First-principles data

compound & symmetry & functional & mean screening shift of Te 3d5/2 [eV] \\
\hline
SbTe5 & P2/m & DFT (r2SCAN) & -0.10 \\